Simulation summary

Calculations on HfCuSi (space group Pnma) with DFT (r2SCAN) yield a density of 9.98 g/cm³, a formation energy with respect to competing phases of -37 meV atom⁻¹, a cohesive energy of the solid of 5.61 eV/atom and an electronic DOS g(E_F) of 0.39 per eV per atom. Calculations on LuWO4 (space group P2/c) with r2SCAN+U yield a density of 9.93 g/cm³ and a formation energy with respect to competing phases of 9 meV atom⁻¹. Calculations on Ti15VO24 (space group P1) with hybrid DFT (HSE06) yield a calculated bandgap energy of 0.97 eV. With hybrid DFT (HSE06), we obtain for CsK2Au3Sb2 (space group R-3m) a calculated E_g^dir of 1.49 eV and a calculated band gap with SOC of 1.23 eV. With diffusion Monte Carlo on cohesion (with LDA's fixed nodes, against r2SCAN), we obtain for Al9Si2O16(BO3) (space group Cm) a ΔE_coh (DMC − DFT) of 0.00 eV/atom. Calculations on ZnAl2GeN4 (space group I-42m) with r2SCAN+rVV10 yield a K_0 of 203 GPa. Calculations on zincblende manganese(II) telluride with derived from the RPA on the spins' coupling (on r2SCAN+U's orbitals) yield an energy gain of the best antiparallel spin arrangement over parallel alignment in the random phase approximation of 57 meV per magnetic atom. With DFT (r2SCAN), we obtain for the (21-32) Zr5Al3N surface (space group P63/mcm) a WF of 3.50 eV. Calculations on the (001) surface of Mn2FeSn3 (space group Cmmm) with DFT (r2SCAN) yield a specific surface energy of 0.91 J/m². With DFT (r2SCAN), we obtain for Ba3Ga3TaSi2O14 (space group P321) a calculated bandgap energy of 4.51 eV. With DFT (r2SCAN), we obtain for Mn2NbS6 (space group C2/m) (remark: the magnetic order is undecided) a net spin moment of 0.58 Bohr magnetons per atom. Calculations on Ti4VN4 (space group I4/m) with DFT (r2SCAN) yield a rigidity modulus of 155 GPa and a modulus of elasticity in tension of 378 GPa.